Simulation summary

compound	case	method	result
first intermediate in the aqueous cleavage of the Si-N bond of Si(NH2)2-NH in the ring Si(NH2)2NH(SiH2NH)2 (a cluster model of silicon nitride) by HF	3 further explicit waters, etchant at 1 mol/L, associative path; at this point: adduct	ωB97M-V/SMD//B3LYP-D4	Wiberg bond index of the Si–N bond to the leaving group 0.74; IAO atomic charge at the Si centre 1.75 e; IAO charge on the leaving N -1.18 e; Si-F WBO (newly formed bond) 0.45
the ninth transition state in the aqueous cleavage of the Si-N bond of Si(NH2)3-NHSi(OH)3 (a cluster model of silicon nitride) by water (helped by H3PO4)	3 further explicit waters, etchant at 1 mol/L, associative path; at this point: H transfer	ωB97M-V/SMD//B3LYP-D4	Wiberg bond index of the Si–N bond to the leaving group 0.44; IAO atomic charge at the Si centre 1.75 e; IAO charge on the leaving N -0.96 e
third intermediate in the aqueous cleavage of the Si-N bond of Si(NH2)2F-NHSiH3 (a cluster model of silicon nitride) by acid hydrolysis with H3O⁺	2 further explicit waters, etchant at 1 mol/L, associative path; at this point: adduct	ωB97M-V/SMD//B3LYP-D4	Wiberg bond index of the Si–N bond to the leaving group 0.69; IAO atomic charge at the Si centre 1.82 e; IAO charge on the leaving N -1.20 e
first transition state in the aqueous cleavage of the Si-N bond of Si(OH)3-NHSi(OH)3 (a cluster model of silicon nitride) by water	3 further explicit waters, in pure water, associative path; at this point: Si-O forms	ωB97M-V/SMD//B3LYP-D4	Wiberg bond index of the Si–N bond to the leaving group 0.54; IAO atomic charge at the Si centre 1.88 e; IAO charge on the leaving N -0.97 e; Wiberg bond index of the forming Si–O bond 0.18